Q: What does vdW-DF2 give for atomic H adsorbed on Ru(0001), with a quarter layer of O in hcp hollows (2×2) (at an adsorbate coverage of 0.99 per square nanometre)?
A: The shortest bond from adsorbate H to surface Ru is 1.88 angstrom.